Calculations on an O atom (bonded to 1 Ga and 2 Zn; 3.15 Å from the defect) at interstitial H (charge -1; as H on metal; nearest metals Zn at 1.6 Å, Ga at 1.9 Å, Ga at 2.9 Å, Ga at 2.9 Å and Ga at 3.0 Å) in amorphous gallium zinc oxide with an atomic Ga:Zn ratio of 2:1 with HSE06 on r2SCAN geometries (remark: such values missed their lab check; a learned potential made the glass; usually not the lowest form at this charge) yield a NQCC C_Q for ¹⁷O of 4.91 MHz.

With r2SCAN, we obtain for a Zn atom (bonded to 4 O; 3.42 Å from the defect) (the lower in coupling of 2 such) at an O vacancy with one H 2.5 Å away (charge -1; as H on metal; the missing O was bonded to 1 Ga and 2 Zn; the metals nearest to the vacant site are Zn at 1.3 Å, Ga at 1.7 Å, Ga at 2.8 Å, Zn at 2.9 Å and Zn at 3.4 Å) in amorphous indium gallium zinc oxide with an atomic ratio of In:Ga:Zn = 1:3:6 (remark: such values missed their lab check; a learned potential made the glass; metals trap two of the electrons, and in HSE06 such forms are almost never as stable as charge +1) an electric quadrupole interaction constant C_Q(⁶⁷Zn) of 18.7 MHz and an electric-field-gradient (EFG) asymmetry η of 0.72.

With HSE06 ΔSCF on r2SCAN+rVV10 geometries, we obtain for a surface Si atom (bonded to Si, and to 3 O of the adsorbate; 2.8 Å below the adsorbate-free surface's top heavy atom) beside reacted RuO4 (split into HORu (with H from the slab, on C) and 3 × O (on Si)) on Si(111)–CH3 (one Si–CH3 bond on each surface Si) (coverage 0.87 per nm²) (remark: its lab check passed, but had no case like this; other products may be lower) a Si 2p3/2 BE (vs. E_vac of the adsorbate-free surface, one-point calibration to experiment) of 105.21 eV and a XPS chemical shift of Si 2p3/2 from the substrate component of 2.07 eV.

Calculations on sphalerite-structure GaN:(Li,P) with 8.33 at.% Li and 8.33 at.% P relative to all cations (stress-free, one quasi-random Ga40Li4P4N48 cell) with PBEsol (remark: the same calculation in HSE06 missed its lab check) yield a calculated VBM–CBM gap (counting any defect levels) of 0.74 eV.

With r2SCAN, we obtain for MgZnO2 (Pmc21) with Mo replacing 12.5% of the Mg atoms, i.e. 2.6×10²¹ Mo atoms per cm³ (ordered alloy, periodic array of neutral dopants, at the undoped r2SCAN lattice, lowest competing form, site symmetry 1) (remark: not checked against measurements) a total-energy difference relative to the preferred form with 1 site symmetry of 0.11 eV, a mean Mo nearest-neighbour bond length of 2.106 Å, a min. NN distance of Mo of 1.989 Å, a largest distance from Mo to a nearest neighbor of 2.295 Å, a displacement Δr of Mo relative to the host lattice site of 0.38 Å and a net magnetisation per impurity atom of 3.82 μ_B.

With r2SCAN+rVV10, we obtain for the reaction Ga* + F* + Zn(C2H5)2(g) → Ga(C2H5)* + ZnF(C2H5)(g) at a top Ga atom (originally bonded to 5 F) on amorphous-state GaF3 (1.39 nm² cell) (remark: not checked against measurements; one site of one small amorphous model) a reaction energy of ligand uptake of -0.95 eV.

With r2SCAN, we obtain for Al on Ga's site with added H near the interface of amorphous Al2O3 on β-Ga2O3(-201) (0.5 Å into the β-Ga2O3 from interface 1) (remark: one site in one model; this method missed its lab check) an O-H bond length, charge state +1 of 0.976 Å, a harmonic O-H bond-stretching frequency, q = +1 of 3557 cm⁻¹, an anharmonic oxygen-hydrogen stretching wavenumber, charge +1 of 3346 cm⁻¹, a harmonic ν(O-D) at q = +1 of 2589 cm⁻¹ and an anharmonic ν(O-D), q = +1 of 2478 cm⁻¹.

Calculations on one H2 molecule in Ta3N5 with an amorphous structure (at one cell's bottleneck, in a ring of 4 Ta and 4 N atoms, centred 1.9 Å from the nearest atom of the undisturbed glass, closest contact H to N 1.90 Å) with PBE0-D3(BJ) on r2SCAN+rVV10 geometries (remark: not checked against measurements; a learned potential made the glass; bonds of the glass change; for the intact gas, which may also react with the glass) yield an activation energy for permeation, from the gas phase to the top of the easiest path through the glass of 1.30 eV and a diffusion barrier (highest point on the lowest-barrier path through the glass, relative to the lowest-energy site) of 1.52 eV.

With HISS, we obtain for Tc incorporated on the Si sublattice in beta-silicon nitride (net spin 0 μB at charge -1 and 1 μB at charge -2) (remark: such values missed their lab check) a vertical emission energy for radiative electron capture at charge state -1 of 0.57 eV, a Franck-Condon photoionization energy for electron release from charge -2 of 2.35 eV, a classical (Franck-Condon) emission energy for radiative hole capture at charge -2 of 4.28 eV and a vertical photoionisation energy for hole release from charge state -1 of 6.06 eV.

With HSE06, we obtain for a complex of an As-on-Ga antisite defect and Be incorporated on the Ga sublattice in zinc-blende gallium arsenide [F-43m] (charge 0, spin 1/2, about Cs symmetry, nucleus: As with 3 Ga at 2.46 to 2.47 Å and 1 As at 2.58 Å, with the most spin) (remark: the isotropic part lacks core polarization; in a test radical the isotropic part was over 25% off the all-electron value) a Fermi contact hyperfine constant of ⁷⁵As of 258 MHz and a ⁷⁵As anisotropic hyperfine constant b (A∥ = a + 2b) of 68.3 MHz.

Calculations on an extra He atom in amorphous Ta36Si14N50 (mean over cells) with r2SCAN on a learned potential's geometries (remark: a learned potential made the glass; too high, as those sites weren't relaxed in DFT) yield a median of E_site − E_min over the other sites of 1.97 eV.

With HISS + one-dimensional multiphonon theory with HSE06 coupling, we obtain for a complex of a C-on-Si antisite defect and Cl incorporated on the C sublattice in 4H-silicon carbide (on the hexagonal site of C and the quasi-cubic site of Si, net spin 1 μB at charge +2 and 0 μB at charge +1, in a metastable form at charge +2) (remark: such values missed their lab check badly, and real capture can be far faster) a hole capture cross-section σ_p at 300 K via direct multiphonon emission, defect charge q = +1 before capture of 1.3e-23 cm².

With HSE06, we obtain for the Pt interstitial in hexagonal gallium nitride (charge +1, spin 1/2, about C1 symmetry, nucleus: Ga with 4 N at 1.90 to 1.95 Å, 3.6 Å from the atom with the most spin) (remark: the isotropic part lacks core polarization) a gallium-69 contact hyperfine constant of -30.1 MHz and a ⁶⁹Ga anisotropic hyperfine parameter b (A∥ = a + 2b) of 1.55 MHz.

Calculations on C on Al's site next to Cl on O's site in α-Al2O3 [R-3c] (charge 0) with r2SCAN (remark: such values missed their lab check, which had only other elements) yield a ΔE_B(Al 2p) w.r.t. perfect bulk (initial-state approx., 1 atom, 4.1 Å from defect center) of -0.49 eV and a ΔE_B(Al 2p) w.r.t. perfect bulk (initial-state approx., 1 atom, 4.2 Å from defect center) of -0.48 eV.

With B3LYP-D4/C-PCM, we obtain for the second transition state (TS2) on the pathway in which OH⁻ attacks SiF3-Ge(SiH3)3 (a cluster representing SiGe) in water and breaks its Si–Ge bond (3 further explicit waters, etchant at 1 mol/L, associative path; at this point: Si-Ge breaks) a silicon–germanium separation along the bond to the leaving group of 3.230 Å and a modulus of the imaginary frequency ω_i of 56 cm⁻¹.

Calculations on the reaction SiCl2F* → SiCl2* + F* on Si-terminated ZrSi2(021) (axes c < a < b) with r2SCAN+rVV10//rev-vdW-DF2 (remark: the same calculation in rev-vdW-DF2 missed its lab check) yield an E_a from the adsorbed reactant of 1.09 eV.

Calculations on heavily beryllium-doped AlSb (F-43m, 1.1×10²¹ dopant atoms/cm³ on 6.25% of the aluminum sites) (periodic array of neutral dopants, at the undoped r2SCAN+rVV10 lattice, no spin-orbit coupling) with LAK on r2SCAN geometries (remark: not checked against measurements) yield a depth of the Fermi level below the VBM (pristine host, same hole density, compensating jellium) of 0.280 eV.

With optB86b-vdW on r2SCAN geometries, we obtain for Na dissolved in cubic trimolybdenum silicide (Mo3Si) [Pm-3n] (rich limits set by the pure elements or spontaneous vacancies, ignoring other compounds) (remark: the same calculation in r2SCAN missed its lab check) a Mo-rich equilibrium activation enthalpy of diffusion via V_Mo, with its most stable site as the zero of energy of 4.53 eV and an equilibrium activation energy Q for diffusion via Mo vacancies in the Si-rich limit, measured from its lowest-energy site of 4.13 eV.

Calculations on a complex of Ga incorporated on the Hf sublattice and an O-site vacancy in ordered Hf0.5Zr0.5O2 [Pc] (on the O site with 2 Hf + 1 Zr neighbours at a mean 2.11 Å, net spin 1 μB at charge 0 and 0 μB at charge -1) with DD-r2SCAN (remark: one charge is never the lowest (negative U); one vibration describes it poorly; the host also self-traps holes; such barriers missed their lab check, and real ones can be far lower) yield a ΔE_b for hole capture, q = -1 (classical, from potential energy curves along the configuration coordinate) of 1.30 eV and a Marcus activation energy for hole capture by the defect in charge state -1 of 0.64 eV.

With harmonic transition-state theory on r2SCAN+rVV10//rev-vdW-DF2, we obtain for the reaction Ni(tmeda)Cl2* → Ni(CH3N(CH2)CH2CH2N(CH3)CH3)Cl2* + H* on Al/Ni-terminated NiAl(110) precovered with 5.5 C2H5 per nm² (1.64 nm² cell, tmeda: tetramethylethylenediamine) (remark: the same calculation in rev-vdW-DF2 missed its lab check on clean surfaces' barriers; the layer has a lower arrangement that the search missed; the search may have missed a lower arrangement of the layer; the barrier may be too low, as DFT didn't follow the whole path; may be too fast, as any rise to the separated fragments isn't counted; may be bound too weakly, as this method favours another spin) a base-10 logarithm of the forward reaction rate constant in s⁻¹ at 200 °C of -4.8, a base-10 logarithm of the forward reaction rate constant in s⁻¹ at 300 °C of -1.7, a base-10 logarithm of the forward reaction rate constant in s⁻¹ at 400 °C of 0.5 and a log10(s_r) at 300 °C, with s_r the reactive sticking coefficient without blocking by the layer of -13.0.

With spin-polarized r2SCAN+rVV10 on geometries relaxed without spin, we obtain for a wurtzite Al0.67Sc0.33N(0001) capacitor with short-circuited Pt(111) electrodes (8 cation planes thick, ordered alloy with zigzag chains of the rarer cation, fcc Pt strained to fit the film, abrupt single-domain model, with Ta in place of the metal of the electrode's first plane at its top interface) (remark: not checked against measurements; an electrode reconstructed) an energy per unit area for upward polarization relative to downward of 2.35 J m⁻².

Calculations on the surface reaction Mo(NH2)I4(ads) → MoI4(ads) + NH2(ads) on Mo/N-terminated β-Mo2N(001) with r2SCAN+rVV10//rev-vdW-DF2 (remark: the same calculation in rev-vdW-DF2 missed its lab check; close to its periodic image, so may depend on the cell's size; only an estimate, as no saddle converged; a reactant or product has no intact minimum; further bonds break past the saddle) yield an E_a from the adsorbed reactant of 0.73 eV.

With HSE06 on r2SCAN+rVV10 geometries, we obtain for SnS-type SnSiSe2 monolayer, SiSe side up and SnSe side down (relaxed from a polar start) (remark: not checked against measurements; another form is lower than the polar one) a minus the ionization energy referenced to the upper vacuum level, with the VBM 0.80 of the way from Γ toward X of -5.667 eV and an E_CBM at Y w.r.t. the vacuum above the top surface of -4.316 eV.

Calculations on Si3Ge (P-4m2) doped with beryllium to 7.5×10²⁰ cm⁻³ (6.25% of the germanium sites) (ordered alloy, periodic array of neutral dopants, at the undoped r2SCAN lattice, no spin-orbit coupling) with LAK on r2SCAN geometries (remark: the same calculation in HSE06 missed its lab check) yield a calculated ΔE_g (undoped host, same hole density, jellium background) of 0.030 eV, a m*_opt (undoped host + jellium, same hole concentration) of 0.391 mₑ and an unscreened free-carrier plasma energy of the dopant-free host under p-type jellium doping to the same carrier concentration of 2.30 eV.

With r2SCAN+rVV10, we obtain for the reaction Si-Si + H2S → Si-SH + H-Si of one molecule with one Si-Si bond in hydrogenated amorphous silicon, with 10% H (modelled as H12Si108) (lowest found in a search over such bonds) (remark: barely checked against measurements; a learned potential made the glass; some cells of the glass have a lower form; probably about 0.2 eV too low, to judge by coupled cluster on molecules) a transition-state energy relative to the gas-phase molecule and pristine glass of 0.43 eV.

Calculations on gaseous IrH(CO)3 (name: tricarbonylhydridoiridium) with binary-encounter-Bethe (BEB) theory on G0W0 levels//ωB97X-D3(BJ) (remark: not checked against measurements) yield a rate coefficient for ionization by electron impact (Maxwell–Boltzmann distribution, k_BT_e = 2 eV) of 6.1e-16 m³/s, a rate coefficient for ionization by electron impact (Maxwell–Boltzmann distribution, k_BT_e = 3 eV) of 4e-15 m³/s, a rate coefficient for ionization by electron impact (Maxwell–Boltzmann distribution, k_BT_e = 5 eV) of 2.3e-14 m³/s and a rate coefficient for ionization by electron impact (Maxwell–Boltzmann distribution, k_BT_e = 10 eV) of 1.1e-13 m³/s.

Calculations on adsorbed CH3CH2CH3 on Pt(111) with r2SCAN+rVV10//rev-vdW-DF2 (remark: the same calculation in rev-vdW-DF2 missed its lab check) yield an adsorption energy E_ads (negative = bound) of -0.56 eV and a formation energy w.r.t. CH4(g) + H2(g) of 0.95 eV.

With ωB97X-D3(BJ), we obtain for the ligand redistribution HfH3F(g) + SiH4(g) → HfH4(g) + SiH3F(g) a ΔS_r(T = 298 K, P = 1 bar) of -0.5 J/(mol K) and a ΔZPE_rxn of -2.0 kJ mol⁻¹.

Calculations on the surface step CpIr(cod)* → CpIr(cyclo[CH2CH2CHCHCH2CHCHCH])* + H* on the Ir(100) surface (cod: 1,5-cyclooctadiene) with r2SCAN+rVV10//rev-vdW-DF2 (remark: the same calculation in rev-vdW-DF2 missed its lab check) yield an E_a from the adsorbed reactant of 0.68 eV and an apparent activation energy relative to the gas-phase reactant of -1.52 eV.

Calculations on Si2H6 adsorbed on bare hexagonal La2O3(0001) (coverage 0.83 per nm², intact) with ωB97M-V//r2SCAN+rVV10 (remark: not checked against measurements; at best metastable, as a reacted form is lower in r2SCAN+rVV10) yield an adsorption energy (negative if bound) of -0.68 eV.

With r2SCAN, we obtain for ruthenium at the coincidence-lattice interface between the (111) face of Ir and the (001) face of TiN (one solute atom per 1.02 nm², matched at 16:11 surface cells, rotated by 4.3°, TiN strained by 3.6% and 0.3%) (remark: not checked against measurements; an idealized interface, with no sites tried inside the TiN) an E_seg,FS (solute, bulk Ir substitutional site to TiN fracture surface, negative if bound) of 3.13 eV.

With transition-state theory on HSE06//r2SCAN+rVV10 with r2SCAN+rVV10's prefactor, we obtain for a single Ga adatom on 1L-MoS2 (remark: the same calculation in r2SCAN+rVV10 missed its lab check on barriers) a hopping rate per path in the easiest direction at 25 °C of 6.3e+08 s⁻¹, a hopping rate per path in the easiest direction at 100 °C of 3.9e+09 s⁻¹, a hopping rate per path in the easiest direction at 250 °C of 3.1e+10 s⁻¹ and a hopping rate per path in the easiest direction at 400 °C of 1e+11 s⁻¹.